Calculations on Pt₃CuAl₄ intermetallic (Pmmm, #47) with vdW-DF-cx yield a calculated VBM–CBM gap of 0.0 eV.
Calculations on Ba₃SrFe₂Se₉ (barium strontium iron selenide) (P3m1, #156) (external pressure of 6 GPa) with r²SCAN (remark: not the ground state) yield a volume per atom of 25 Å³/atom.
Calculations on 2H-YCuO₂ (ε_biax = -4.5% in the (0001) plane, all other strains zero) with G0W0+BSE yield a 50th-percentile optical transition energy of 5.694 eV.
Calculations on Co₇Ir intermetallic (I4/mmm, #139) with r²SCAN yield a length of lattice vector a of 4.001 Å, a lattice parameter c of 11.54 Å, a density of 10.87 g/cm3 and a nearest-neighbor distance averaged over all atoms of 2.441 Å.
Calculations on GaAl₂C (gallium aluminum carbide) (R3̄m, #166) with HSE yield an electronic DOS in a window of about ±0.2 eV centered on the Fermi energy of 0.102 states/eV per atom.
With LDA, we obtain for CO₂ (Cmce, #64) a lowest optical phonon frequency at Γ (imaginary shown as negative) of 90.88 cm^-1.
With r2SCAN+rVV10, we obtain for PbNi2F6 (P-31m) an electron band mass of 2.19 m_e.
Calculations on Sn₄Te₃SeH₄I₄ (R3m, #160) with r2SCAN+rVV10 yield a density of 5.561 g/cm3, a nearest-neighbor distance averaged over all atoms of 2.491 Å, a length of lattice vector a of 7.691 Å, a lattice parameter c of 25.33 Å and a Sn-site bond length averaged over the 3 nearest neighbours of 2.345 Å.
With MACE-MPA-0 (machine-learned potential), we obtain for Sc₄SbTe₂Se (I4/mmm, #139) a bulk modulus B_0 of 64 GPa.
Calculations on CaRu₂BSi₂ (P4/mmm, #123) with GGA-PBEsol yield an electronic DOS in a window of about ±0.2 eV centered on the Fermi energy of 0.327 states/eV per atom, a Hill shear modulus of 104.7 GPa, a polycrystalline Young's modulus (Hill) of 259.1 GPa, a C11 of 393.3 GPa, a C12 of 107.3 GPa and a C13 of 54.76 GPa.
Calculations on WIr₃Ni₄ intermetallic (I4/mmm, #139) (in the WCo₃Ni₄ lattice) with r²SCAN yield an electronic DOS in a window of about ±0.2 eV centered on the Fermi energy of 0.789 states/eV per atom.
With r²SCAN, we obtain for NbTa₅Mo₆ intermetallic (Immm, #71) (external pressure of 9 GPa) a longest Nb bond length in the first coordination shell of 2.750 Å and a change in cell volume of -3.495 %.
With PET-OMat-S (machine-learned potential), we obtain for FeCo₄Cu₃ intermetallic (Pmmm, #47) (remark: without LO-TO splitting) a maximum zone-center phonon frequency (no LO-TO splitting) of 271 cm^-1.
Calculations on Co₇Pd₂ intermetallic (P3̄1m, #162) with EAM (force field) yield a Hill shear modulus of 56.89 GPa, a polycrystalline Young's modulus (Hill) of 153.9 GPa, a C11 of 272.8 GPa, a C12 of 136.3 GPa, a C13 of 115.1 GPa and a C33 of 291.7 GPa.
With r²SCAN, we obtain for Ta₂Ni₃ intermetallic (P4/nmm, #129) (ε_biax = +1% in the (001) plane) an electronic DOS in a window of about ±0.2 eV centered on the Fermi energy of 0.446 states/eV per atom, a strain energy per atom of 3.064 meV/atom and a mean in-plane stress σ_∥ (positive = tensile) of 3.663 GPa.
Calculations on SrAuSi₂ (strontium gold silicide) (Cmcm, #63) (in the SrPdSi₂ lattice) with LDA yield an electronic DOS in a window of about ±0.2 eV centered on the Fermi energy of 0.356 states/eV per atom.